Computed values

SevenNet-l3i5 (machine-learned potential) gives Be2HgZn2Se5 [No. 160] a V/N of 22.4 Å³/atom.
r²SCAN+D3(BJ) gives LuSe3 [No. 63] a calculated energy gap of 0.00 eV.
vdW-DF-cx gives MgRuIn [No. 38] a V/N of 16.9 Å³/atom.
r²SCAN+D3(BJ) gives ScHBrI [No. 156] a formation energy of -1.49 eV/atom.
PET-MAD-S 1.6 (machine-learned potential) gives Ga4PAsBiSb [No. 6] an isotropic shear modulus μ (Hill approximation) of 32.41 GPa, a Hill-averaged Young's modulus of 80.99 GPa, a Poisson's ratio (Voigt–Reuss–Hill average) of 0.249, a polycrystalline longitudinal sound velocity of 4.111 km/s, a S-wave velocity of the polycrystalline material of 2.375 km/s and an elastic-constant Debye temperature TD of 265.5 K.
PET-OMat-S (machine-learned potential) gives Ag3Ga2FeSeS5 [No. 1] an isotropic shear modulus μ (Hill approximation) of 19.00 GPa, a Hill-averaged Young's modulus of 51.47 GPa, a Poisson's ratio (Voigt–Reuss–Hill average) of 0.354, a polycrystalline longitudinal sound velocity of 4.236 km/s, a S-wave velocity of the polycrystalline material of 2.013 km/s and an elastic-constant Debye temperature TD of 239.3 K.
HSE06 predicts that MnNiGe [No. 194] (+−+− spin arrangement) has a calculated energy gap of 0.00 eV.
r²SCAN+rVV10 gives TiPt2S6 [No. 162] an electron effective mass m* of 1.31 mₑ.
PET-OMAD-S (machine-learned potential) predicts that Rb2SiAsP [No. 46] has a bulk modulus K of 21 GPa.
PBEsol predicts that Ti4CoHg [No. 123] has a magnetic moment of 0.05 μB/atom.
optB88-vdW gives Ni2CuIn2 [No. 164] (remark: doubtful: it includes the strain energy of another functional's geometry) a formation energy of -0.04 eV/atom.
r2SCAN gives Mg2GdLi [No. 139] a formation energy of 0.02 eV/atom.